AM05 predicts that MnFe3Ni2 (P4mm) has an electronic density of states near the Fermi level (within about 0.4 eV) of 1.213 states/eV per atom, an electron spin polarization in an energy window around E_F of -39.42 % and a maximum spin magnetic moment on a single atom of 3.051 μ_B. WC predicts that silver gallium germanide (Ag14GaGe) (Amm2) has an electronic density of states near the Fermi level (within about 0.4 eV) of 0.284 states/eV per atom. HSE06+D3(BJ) gives TaMoSSe3 (P3m1) an electronic density of states near the Fermi level (within about 0.4 eV) of 0.282 states/eV per atom. GGA-PBEsol predicts that Sb substituting for Al in θ-Al2Cu (I4/mcm) (3.12% Sb) has an electronic density of states near the Fermi level (within about 0.4 eV) of 0.313 states/eV per atom.